compound & system & functional & remark & E$_{seg}$(Ce) vs. slab center, negative means segregation is favored [eV per Ce] \\
\hline
freestanding ZrO$_{2}$ membrane with (100) faces and 6 cation layers, derived from the polar oIII polymorph (Pca2_1) & Ps ∥ c, 1×2 supercell, clean faces, 1 Ce-for-Zr substitution(s) per 51 Å², located in the surface cation layer & PBEsol on r2SCAN+rVV10 geometries & the same calculation in r2SCAN+rVV10 missed its lab check; the doped film is only metastable with the dopants in the middle & -0.802 \\
m-Hf$_{0.5}$Zr$_{0.5}$O$_{2}$ (-111) slab in vacuum (P21/c, 6 cation layers) & Hf and Zr in alternate planes, bare, doped with 1 Ce for Hf per 44 Å² cell, dopants in the second cation layer & LDA on r2SCAN+rVV10 geometries & the same calculation in r2SCAN+rVV10 missed its lab check & -0.038 \\